Simulation summary

| crystal | symmetry | case | theory | result |
|---|---|---|---|---|
| NaH | Fm-3m | -2.25% biaxial strain in the (001) plane | DFT (PBEsol) | theoretical E<sub>gap</sub> 3.63 eV |
| trigonal ZrMoN<sub>2</sub> | P-3m1 | under biaxial strain of +2% in the (11-20) plane | DFT (PBE) | cell volume per atom 11.4 Å3/atom |